Calculated properties

Ta7Pt6 [#166], -1.5% strain along the [11-20] axis, no transverse cell relaxation by MACE-MPA-0 (machine-learned potential) => strain-induced change in total energy 4.783 meV atom⁻¹, applied uniaxial stress (σ > 0 for tension) -6.298 GPa
Cu2CdO4 [I41/a] by MACE-MPA-0 (machine-learned potential) => elastic stiffness constant C44 44.66 GPa, νH 0.343, aggregate compressional wave velocity VP 5.183 km/s, vt (polycrystal) 2.537 km/s, Debye characteristic temperature from elastic data 378.6 K
Al3B3N3SbP2 [#157], ε_biax = +0.75% in the (0001) plane by DFT-HSE06 => calculated energy band gap 1.29 eV
D022-TiNi3 by PET-OMat-S (machine-learned potential) => VRH shear modulus G 80.31 GPa, E_VRH 210.6 GPa, E − E(P63/mmc) 47.91 meV atom⁻¹, νH 0.311, aggregate compressional wave velocity VP 6.083 km/s, vt (polycrystal) 3.183 km/s
ZrRhGa [#194] by DFT-HSE06 => formation energy -0.93 eV/atom
thortveitite-type In2Ge2O7 [#12], ε_biax = -3.6% in the (100) plane by DFT-PBEsol => strain-induced change in total energy 17.80 meV atom⁻¹, mean in-plane stress (negative in compression) -6.047 GPa
GeSc2Te4 [I-4], on the lattice of GeIn2Te4 by M06-2X => calculated minimum direct band gap 3.254 eV
BaPbHf2O6 [#25] by TPSS => calculated energy band gap 3.66 eV
VNi [Amm2] by DFT-r2SCAN => density 7.753 g cm⁻³, mean distance to the closest neighbouring atom 2.480 Å, a 2.481 Å, cell parameter along the b axis 12.72 Å, c 4.465 Å, minimum distance from Ni to any other atom 2.479 Å
Cr3C2 [#127], +1.5% equibiaxial strain in (110), other strain components zero by PET-OMAD-S (machine-learned potential) => strain-induced change in total energy 8.347 meV atom⁻¹, mean in-plane stress (negative in compression) 10.42 GPa
CsK2TlCl4 [P2/m] by DFT-HSE06 => absorption edge at α = 10 μm⁻¹ 5.328 eV, power reflection coefficient at 589 nm 6.806 %, RI at 589 nm 1.706, Im(ñ) at 589 nm 0.000, RI at 193 nm 2.042, Im(ñ) at 193 nm 0.879
Ti2Ag5 [#139], under uniaxial strain of -1.5% in the [100] direction by EAM (force field) => strain-induced change in total energy 1.145 meV atom⁻¹, applied uniaxial stress (σ > 0 for tension) -1.427 GPa